Bi2GeTe4, atomically thin sheet by HSE06 (remark: doubtful) → IP 4.8 eV
Se2W, atomically thin sheet by LDA → IP 5.4 eV
MoS2, atomically thin sheet, two monolayers stacked with a 180° twist, sulfur above sulfur by HSE06 → IP 6.1 eV
WO2, sheet, two layers, turned 180°, O over a hollow by PBE0@PBE → IP 6.9 eV
Bi2Se2Te, atomically thin sheet, 2L, θ = 180°, Se atop Te by LDA → IP 5.8 eV
WS2, sheet, two layers, turned 180°, S over S by LDA → IP 5.8 eV
Br2Pb, atomically thin sheet, 2L, θ = 180°, Br atop Pb by rev-vdW-DF2 → IP 7.1 eV